First-principles data

At the r²SCAN level, Ni3Co7 in #12 shows an average distance from the Co site to its 12 nearest neighbors of 2.471 angstrom.